KCr(C₂O₄)₂·2H₂O (C2/m, #12) | r²SCAN+SOC | MCA constant: 0.053 MJ/m³ | magnetocrystalline anisotropy (MCA): 0.077 meV per magnetic atom
NaVO₂F₂ (P2₁, #4), substitutional silicon impurity at the vanadium site, at the chemical potential limit most favorable to the defect | r²SCAN with HSE06 band edges | formation energy with the Fermi level at midgap: 2.81 eV
La6WO12 (R-3), interstitial W, in the growth that favours it most | r²SCAN with HSE06 band edges (remark: further charges may be stable) | formation energy with the Fermi level at midgap: -0.50 eV
SrHgZn2F8 (I-4) | r2SCAN | Hg quadrupolar coupling magnitude: 12.9 MHz | highest Hg NQR frequency: 6.45 MHz
SrPdAuGa₂ (I4̄m2, #119), 197Au Mössbauer resonance | r2SCAN | quadrupole splitting ΔE_Q of Au: 1.04 mm/s | EFG V_zz (Au): 9.81 ×10²¹ V/m² | gold electric field gradient (EFG) asymmetry parameter: 0.00
Zn0.25Mn0.75Se (F-43m), random alloy | HSE06 | theoretical band-gap energy: 2.99 eV
Mg₄P₆N₁₂Te (I4̄3m, #217), temp. 600 K | r2SCAN | upper cut-off frequency enclosing 50% of the integrated spectral thermal conductivity κ(ω) for 100 nm grains: 138 cm^-1 | upper cut-off frequency enclosing 90% of the integrated spectral thermal conductivity κ(ω) for 100 nm grains: 432 cm^-1
Sc₈CoAu₂ (C2/m, #12) | r²SCAN+SOC | μ_orb of Co (spins ∥ [0.10 0 1]): 0.048 μB
LaAuTe₂ (Pm, #6) | r²SCAN+rVV10 | EFG V_zz (Au): 50.7 ×10²¹ V/m² | gold electric field gradient (EFG) asymmetry parameter: 0.16
TiNbPt₂ (Cmmm, #65) | r2SCAN | niobium electric field gradient (EFG) asymmetry parameter: 0.82
Nb₂CoRh (P4/mmm, #123) | r²SCAN+SOC | MCA constant: 0.19 MJ/m³ | magnetocrystalline anisotropy (MCA): 0.073 meV per magnetic atom
millerite (nickel(II) sulfide) (R3m, #160) | r2SCAN (remark: The state that began with all its spins parallel has lost its moments, and lies 4.7 meV per spin above this order in r2SCAN, which is far less than parallel spins do in the model. So its spins don't follow the model, and none of these values can be relied on) | average spin moment m_s per Ni site including the moments it induces: 0.63 μB
Ba₃LaMg₄ (P4/mmm, #123) | r2SCAN | elastic anisotropy index Aᵁ: 1.8
Ir₂NbGa (P4/mmm, #123), 193Ir Mössbauer resonance | r2SCAN | quadrupole splitting ΔE_Q of Ir: 0.72 mm/s | EFG V_zz (Ir): 4.64 ×10²¹ V/m² | iridium electric field gradient (EFG) asymmetry parameter: 0.00
LaNiIr2Al4 (R-3m), 193Ir Mössbauer spectrum | r2SCAN | quadrupole splitting ΔE_Q of Ir: 0.41 mm/s | EFG V_zz (Ir): 2.66 ×10²¹ V/m² | iridium electric field gradient (EFG) asymmetry parameter: 0.00
orthorhombic GeAsSe(001) with a cubic In₂O₃(100) overlayer | r²SCAN+rVV10 | interface separation energy: 0.46 J/m2
C14 HfAl₂, n-type carriers | r²SCAN+SOC (remark: The undoped crystal's own electrons and holes change the coefficient by 10 μV/K or more up to 10²¹ per cm³ at 300 K, up to 10²¹ at 600 K and up to 10²¹ at 900 K, and the second set's often at heavier doping and lower temperature too. Those values hang on the overlap, and on giving electrons and holes the same relaxation time. HSE06 gives these bands no gap) | Seebeck coefficient at 600 K and a carrier concentration of 1e+19 cm⁻³: -6 μV/K
GdNb2O6 (P-1) | HSE06 | theoretical E_g (direct): 1.31 eV
Ba₄Nb₂O₉ (P6₃/m, #176), substitutional titanium impurity at the niobium site, at the chemical potential limit most favorable to the defect | r²SCAN with HSE06 band edges | formation energy with the Fermi level at midgap: 0.24 eV
WNi₃Rh₂ (Cmmm, #65) | r²SCAN+SOC | local orbital moment on Rh for spin quantisation along the a axis: 0.004 μB | orbital moment of Rh for c-axis magnetisation: 0.003 μB
WMnRh₂ (P4/mmm, #123) | r²SCAN+SOC | orbital moment of W for c-axis magnetisation: -0.079 μB | orbital moment of Mn for c-axis magnetisation: 0.006 μB | local orbital moment on W for spin quantisation along the a axis: -0.055 μB | local orbital moment on Mn for spin quantisation along the a axis: 0.009 μB
Sr₈Bi₅S (I4̄, #82) | r²SCAN+rVV10 | DOS at the Fermi level (SOC included): 0.39 per eV per atom
Yb₂ZnOsO₆ (C2/m, #12) | r2SCAN | EFG V_zz (Os): -4.16 ×10²¹ V/m² | osmium electric field gradient (EFG) asymmetry parameter: 0.95
LaRh₄Ir₂ (I4/mmm, #139), 193Ir Mössbauer resonance | r2SCAN | quadrupole splitting ΔE_Q of Ir: 0.35 mm/s | EFG V_zz (Ir): 2.25 ×10²¹ V/m² | iridium electric field gradient (EFG) asymmetry parameter: 0.00
RhIrB (P2₁/m, #11) | r2SCAN | EFG V_zz (B): -0.46 ×10²¹ V/m²
Ni₇Zn₃ (C2/m, #12) | r²SCAN+SOC | MCA constant: 0.59 MJ/m³ | magnetocrystalline anisotropy (MCA): 0.059 meV per magnetic atom | anisotropy field B_a: 5.6 T | dimensionless magnetic hardness (κ): 3.25 | theoretical limit of the magnetic energy product (BH)_max: 14 kJ/m³
vanadium ditelluride (VTe2) (P6₃/mmc, #194) | r²SCAN+rVV10 | total DOS at the Fermi energy: 0.42 per eV per atom | Sommerfeld parameter γ from the bare DOS at E_F: 2.97 mJ/(mol K²)
Ca₂Zn₂P₃ (C2/m, #12), n-type carriers | HSE06+SOC | Seebeck coefficient at room temperature and a carrier concentration of 1e+21 cm⁻³: -9 μV/K
Ca₄TiN₄ (P1̄, #2) | r²SCAN+SOC | electrical conductivity per relaxation time σ/τ of the undoped material at 900 K: 4.9e-05 ×10¹⁸ per Ω m s
La₂RuPt₃Ge₄ (P4̄m2, #115) | r2SCAN | EFG V_zz (Ru): -4.20 ×10²¹ V/m²
Ba4BiPO (I4mm) | HSE06+SOC | undoped conductivity σ along lattice vector a divided by scattering time τ at room temperature: 2.3e-06 ×10¹⁸ per Ω m s | c-axis electrical conductivity per relaxation time σ/τ of the undoped material at room temperature: 3.6e-07 ×10¹⁸ per Ω m s
RhPt2Au (R-3m) | r2SCAN | EFG V_zz (Rh): 0.75 ×10²¹ V/m² | EFG V_zz (Pt): 2.61 ×10²¹ V/m² | platinum electric field gradient (EFG) asymmetry parameter: 0.00 | EFG V_zz (Au): 1.82 ×10²¹ V/m² | gold electric field gradient (EFG) asymmetry parameter: 0.00